{"formula": "CdHgSSe", "sg": "P3m1", "xc": "HSE06 hybrid DFT", "calculated band gap [eV]": 0.50}
{"formula": "scandium bismuth sulfide (ScBiS2)", "sg": "C2/c", "case": "ε_[010] = -2.4%, uniaxial", "xc": "DFT (PBEsol)", "calculated band gap [eV]": 0.00}
{"formula": "strontium nickel fluoride (SrNiF6)", "sg": "R-3m", "case": "-1.5% isotropic strain within the (11-20) plane", "xc": "PBEsol+SOC", "calculated band gap [eV]": 1.37}
{"formula": "MgScPtRh intermetallic", "sg": "F-43m", "xc": "HISS", "calculated band gap [eV]": 0.00}
{"formula": "Y4Au3Cd intermetallic", "sg": "P4/mmm", "case": "cell parameters taken from Y4Au3Zn", "xc": "AM05", "calculated band gap [eV]": 0.00}
{"formula": "CaMgHf2O6", "sg": "Imm2", "xc": "GW (G0W0 from PBEsol)", "calculated band gap [eV]": 5.56}
{"formula": "HfIrRhNi intermetallic", "sg": "Pmmm", "xc": "DFT (PBEsol)", "calculated band gap [eV]": 0.00}
{"formula": "Au3In intermetallic", "sg": "Pm-3m", "xc": "DFT-LDA", "calculated band gap [eV]": 0.00}
{"formula": "SrGeCl6", "sg": "Fm-3m", "xc": "HISS", "calculated band gap [eV]": 3.78}
{"formula": "silver thallium sulfide (AgTlS)", "sg": "Pnma", "xc": "mTASK", "calculated band gap [eV]": 1.07}
{"formula": "BaMgAl2Si", "sg": "Imm2", "xc": "HSEsol+SOC", "calculated band gap [eV]": 0.00}
{"formula": "Rb2PdO2", "sg": "Cmc21", "case": "on the lattice of K2PdO2", "xc": "DFT (PBEsol)", "calculated band gap [eV]": 1.32}